Simulation summary

amorphous Si$_3$N$_4$ surface with 4.3 NH$_2$ nm⁻² and 4.3 NH nm⁻², reaction N-H* + MoO2Cl2 → N-MoO2Cl* + HCl at a full inhibitor layer of dichlorodimethylsilane (bound by SiMe2Cl2 + H* → SiC2H6Cl* + HCl; 2.6 per nm²), 1.16 nm² cell
functional: r2SCAN+rVV10
remark: one patch of a glass that a learned potential made; the slab has a lower form
transition-state Bader charge of the reacting N atom: -1.67 e
transition-state Bader charge of the reacting H atom: 0.39 e
transition-state Bader charge of the reacting Mo atom: 2.53 e
transition-state Bader charge of the reacting Cl atom: -0.44 e

a 2-atom Ru cluster on hydroxylated α-Al2O3(0001), with 15.3 bridging OH per nm², unreacted with the surface
functional: rev-vdW-DF2
remark: the same calculation in r2SCAN+rVV10 missed its lab check
energy of the heaped or upright form less the flat-lying form: -0.38 eV

wz-AlN:Ca,Ti with 16.7% Ca and 16.7% Ti as percentages of all cation sites, (0001) film at +2% biaxial strain, one quasi-random Al32Ca8Ti8N48 cell
functional: r2SCAN+rVV10
remark: this method missed its lab check
electromechanical coupling coefficient k_t²: 13.7 %

rutile (titanium dioxide), point defect $\mathrm{V_{O}}$, charge 0, spin 1, about C1 symmetry, nucleus: Ti with 6 O at 2.00 to 2.03 Å, with the most spin
functional: DD-PBE0 on HSE06 geometries
remark: hardly checked against measurements for such a metal; much of the isotropic part may be the PAW potential's error; the orbital term is left out, and may be large
A$_{iso}$(⁴⁷Ti): 11.0 MHz

CaPdIn (Pnma), r2SCAN structure, axes b < a < c
functional: HSE06 hybrid DFT
average carrier speed at the Fermi level: 7.47 ×10⁵ m/s

pair of neutral P and Br atoms in vacuum, lowest electronic state found, head-on collision, by centre-of-mass energy
functional: scalar-relativistic PBE0
remark: not checked against measurements
classical turning point at 1000 eV: 0.511 Å
classical turning point at 3000 eV: 0.3356 Å

gas-phase dissociative electron attachment e⁻ + PH2(OiPr) → PH(OiPr)⁻ + H
functional: CCSD(T)//ωB97X-D3(BJ)
remark: not checked against measurements
thermodynamic threshold (T = 0 K): 2.41 eV

Mn at the Σ13 (320)[001] symmetric tilt grain boundary in fcc Cu, substituting for Cu, 4.34 solute atoms per nm²
functional: DFT-LDA
Mn solute magnetic moment: 3.73 Bohr magnetons

Ir(111)-(2×2) with 0.25 ML of O in fcc sites, surface Ir atom (bonded to 9 Ir, and to Cl of the adsorbate; 1.2 Å below the adsorbate-free surface's top heavy atom) beside reacted HCl (split into Cl (on Ir) and H (on Ir)), coverage 0.98 per nm²
functional: PBEsol ΔSCF on r2SCAN+rVV10 geometries
remark: other products may be lower
Ir 4f7/2 core-electron binding energy (CEBE) from E$_F$ on a scale anchored to one measured line: 60.60 eV
Ir 4f7/2 relative binding energy (substrate line set to zero): -0.20 eV

low-density amorphous structure of InGaZnO$_4$ at 5.53 grams per cubic centimetre, O atom (bonded to 1 In, 1 Ga and 1 Zn; 3.78 Å from the defect) at interstitial H (charge -1; as a hydroxyl; nearest metals Zn at 2.4 Å, Zn at 2.5 Å, Zn at 2.6 Å, In at 3.3 Å and Ga at 3.4 Å)
functional: r2SCAN meta-GGA
remark: such values missed their lab check; a learned potential made the glass; it may ionize in a larger cell; metals trap two of the electrons, and in HSE06 such forms are almost never as stable as charge +1; includes a lasting rearrangement of the glass
¹⁷O quadrupole coupling C_Q (eQV_zz/h): 3.78 MHz
electric-field-gradient (EFG) asymmetry η: 0.70

cleavage of the MoCl$_3$–H bond in gas-phase MoHCl$_3$
functional: PBE0-D3(BJ)//ωB97X-D3(BJ)
remark: not checked against measurements
bond cleavage energy at 0 K: 2.31 eV

amorphous SiO$_2$ with 4.1 OH per 100 Å² of surface, methoxo(methyl)bis(methylcyclopentadienyl)hafnium adsorbed on a full inhibitor layer of bis(dimethylamino)dimethylsilane (bound by SiMe2(NMe2)2 + H* → SiC4H12N* + C2H7N; 2.1 per nm²), 1.45 nm² cell
functional: transition-state theory on r2SCAN+rVV10
remark: not checked against measurements; one patch of a glass that a learned potential made; the slab has a lower form; with estimated vibrations
E$_a$(molecular desorption, 250 °C) in the Arrhenius rate law: 0.80 eV
log₁₀ of the Arrhenius prefactor for desorption of the intact molecule, in s⁻¹, at 250 °C: 18.8
log10[k$_{des}$,mol (s⁻¹)] at 150 °C: 9.2
log10[k$_{des}$,mol (s⁻¹)] at 250 °C: 11.0
log10[k$_{des}$,mol (s⁻¹)] at 350 °C: 12.3

La atom dissolved interstitially in amorphous Ta$_{50}$Si$_{20}$N$_{30}$, relaxed from the largest voids, mean over sites
functional: r2SCAN meta-GGA
remark: not checked against measurements; a learned potential made the glass
dissolution energy relative to bulk La: 0.77 eV

otherwise hydrogen-covered silicon (110) face, band of the antisymmetric Ge-H stretch of GeH3 bonded to Si (one mode per cell) at the reacting site after the step GeH4(g) → GeH3* + H* (at two bonded surface atoms (bare Si and bare Si)), 1.3 nm² cell
functional: DFT (PBEsol)
remark: the product may have lower forms
harmonic vibrational frequency: 2071 cm-1

single Mo adatom on Mo(110) under 1.5% biaxial tensile strain
functional: RPBE
remark: not checked against measurements
E$_d$ (hopping, easiest direction): 0.564 eV

breaking of the Si–O bond by an aqueous OH⁻ ion in a SiF$_3$-OSi(NH$_2$)$_3$ cluster representing silicon oxynitride, 3 further explicit waters, etchant at 1 mol/L, associative path
functional: r2SCAN-D4/SMD//B3LYP-D4
remark: this method missed its lab check
Gibbs energy ΔG of the post-reactive complex relative to the reactants at infinite separation (25 °C): -61.9 kJ mol⁻¹

MoCl$_5$···Si(OCH$_3$)(OSiH$_3$)$_3$ reactant complex leading to Mo(OSi(OSiH$_3$)$_3$)Cl$_4$ and CH$_3$Cl in the gas phase, doublet; second reactant: a molecular model of a methoxy group; surface modeled: silica
functional: PBE0-D3(BJ)//ωB97X-D3(BJ)
remark: not checked against measurements
H(298 K) − ΣH(free reactants, 298 K): -61.4 kJ mol⁻¹

gas-phase reaction Hf(CH3)2Cp2 + Si(OH)(NH2)3 → Hf(OSi(NH2)3)(CH3)2Cp + CpH, second reactant: a molecular model of a silanol on nitride; surface modeled: silicon nitride
functional: PBE0-D3(BJ)//ωB97X-D3(BJ)
remark: not checked against measurements; part of the path wasn't followed, so the barrier may be higher
H(TS) − H(separated reactants) at 298 K on the singlet (S = 0) surface: 54.6 kJ mol⁻¹

cobalt (P6$_3$/mmc), cleavage along a (0001) plane doped with Ti at Co sites, 4.78 Ti per nm² or 1 per 4 primitive cells of the plane, neutral cell, cut between atomic planes 1.98 Å apart
functional: r2SCAN+rVV10 on rescaled PBEsol geometries
remark: the same calculation in PBEsol missed its lab check
change in relaxed work of separation per Ti atom (bulk-to-surface segregation energy, negative if embrittling): -0.15 eV
change in relaxed work of separation ΔW$_{sep}$/W$_{sep}$,0 relative to the pure crystal: -2.2 %

gas-phase dissociative ionization e⁻ + MgCl(NMe2) → MgCl⁺ + NMe2 + 2 e⁻
functional: CCSD(T)//ωB97X-D3(BJ)
remark: not checked against measurements
thermodynamic threshold (T = 0 K): 10.64 eV

an isolated pair of neutral Ni and Pt atoms, lowest electronic state found, classical scattering by the repulsive part of the potential, by centre-of-mass energy
functional: scalar-relativistic LDA
remark: not checked against measurements
transport cross section at 100 eV: 4.19 Å²
transport cross section at 300 eV: 2.76 Å²
transport cross section at 1000 eV: 1.60 Å²
transport cross section at 3000 eV: 0.907 Å²

amorphous In-Ga-Zn-O (In:Ga:Zn = 5:1:3), O atom (bonded to 4 In; to 3 In without the defect; 3.96 Å from the defect) at an O vacancy (charge +2; the missing O was bonded to 2 In and 1 Zn; nearest metals Zn at 2.2 Å, In at 2.3 Å, In at 2.7 Å, Zn at 3.2 Å and In at 3.3 Å)
functional: r2SCAN meta-GGA
remark: such values missed their lab check; a learned potential made the glass
¹⁷O quadrupole coupling C_Q (eQV_zz/h): 1.90 MHz
electric-field-gradient (EFG) asymmetry η: 0.76

O vacancy near the amorphous Al$_2$O$_3$/amorphous InGaZnO$_4$ interface, 2.4 Å into the amorphous InGaZnO4 from interface 1, total charge 0, reaction: the O vacancy + H2 → 2 H on its cations
functional: r2SCAN+rVV10
remark: one path at one site in one model; the H2 is bound to the site; may include a change elsewhere in the stack; not checked against measurements
reverse barrier: 1.51 eV

calcium-doped HfO$_2$, monoclinic P21/c polymorph, 3.12% cation-site substitution, 1.56% of O sites vacant as compensation, clamped to the polar phase's (001) plane at +1% biaxial strain, in its own lowest orientation, one quasi-random Hf31CaO63 cell
functional: DFT-LDA
remark: not checked against measurements
pseudocubic short-axis length: 5.030 Å
intermediate pseudocubic lattice parameter: 5.182 Å
max(a$_{pc}$, b$_{pc}$, c$_{pc}$): 5.237 Å

amorphous In-Ga-Zn-O (In:Ga:Zn = 3:2:1), In atom (bonded to 6 O; 3.99 Å from the defect) at an O vacancy holding two H (charge 0; as two H on metals; the missing O was bonded to 2 In and 1 Zn; nearest metals In at 2.0 Å, Zn at 2.3 Å, In at 2.4 Å, Ga at 2.8 Å and Ga at 3.4 Å)
functional: r2SCAN meta-GGA
remark: not checked against measurements; a learned potential made the glass; with the core hole its sign may differ
initial-state In 1s core-level binding energy shift relative to the In average in the defect-free film: -0.63 eV
ΔE$_B$(In 1s, initial state) with respect to the same site in the defect-free cell: 0.17 eV

Sn atom dissolved interstitially in amorphous InGaZnO$_4$, charge +4, Fermi level at mid-gap, mean over cells' lowest sites
functional: DD-PBE0 on r2SCAN geometries
remark: not checked against measurements; a learned potential made the glass
solution energy referenced to the isolated Sn atom: -7.41 eV

scandium trialuminide (Pm-3m), point defect $\mathrm{Cu_{Al}}$, rich limits set by the pure elements or spontaneous vacancies, ignoring other compounds
functional: optB86b-vdW on r2SCAN geometries
remark: not checked against measurements
heat of solution of bulk copper at the Al-rich limit: 0.05 eV
heat of solution of bulk copper at the Sc-rich limit: -0.59 eV

gaseous TeMe2, name: dimethyltellurium
functional: ωB97X-D3(BJ)
distance from central Te to ligand C: 2.126 Å
carbon–tellurium–carbon angle: 94 deg

gas-phase reaction BH2(iPr) → BH3 + propene
functional: ωB97M-V//PBE0-D3(BJ)
remark: this method missed its lab check; the saddle lies below the separated products
enthalpy of activation at 298 K (one step): 74.8 kJ mol⁻¹
Gibbs free energy of activation at 298 K and 1 bar (one step): 76 kJ mol⁻¹
Gibbs free energy of activation at 500 K and 1 bar (one step): 78 kJ mol⁻¹
Gibbs free energy of activation at 700 K and 1 bar (one step): 80 kJ mol⁻¹

bare monoclinic WO3(001), ordered monolayer of the alcohol C12H26O (R-OH → RO* + H*, R = dodecyl, H* on a surface anion), 3.69 molecules per nm², 2 per cell
functional: BEEF-vdW on rev-vdW-DF2 geometries
remark: this kind of calculation missed its lab check; such changes were mostly too negative; protons moved, so the layer isn't quite the equation's product
work function shift ΔΦ on coating (vacuum-level step, excluding band bending): -1.97 eV

gaseous tin tetrachloride (SnCl4), Sn atom (bonded to 4 Cl), isolated molecule
functional: r2SCAN+rVV10
r(Sn-Cl): 2.30 Å

fluorinated monoclinic ZrO2(-111), with 18.0 F per nm², reaction Zr* + 4 F* + 3 HNMe2(g) → Zr vacancy + ZrF(NMe2)3(g) + 3 HF(g) at a top Zr atom (originally bonded to already come out onto the surface, 6.4 Å from its site, and has 6 F), in a rebuilt form of the surface, 1.33 nm² cell
functional: r2SCAN+rVV10
remark: this method missed its lab check on which materials etch; the surface has many rebuilt forms, and lower ones may exist; the surface is metastable, as it has a lower form
energy change of the overall reaction per etched atom: 6.07 eV